Simulation summary

When amorphous HfO2 with 6.7 OH per nm², after adsorbing 1.7 HCl per nm² (1.20 nm² cell) is calculated with r2SCAN+rVV10 (remark: from a provisional projection; one patch of a glass that a learned potential made), the average Hf-O back-bond ICOHP before surface modification (bonds that stay intact, surface Hf that receives 1 added Cl) is -4.46 eV and the bond-averaged ICOHP for intact back bonds from surface Hf with 1 added Cl to neighboring O, after modification is -4.30 eV.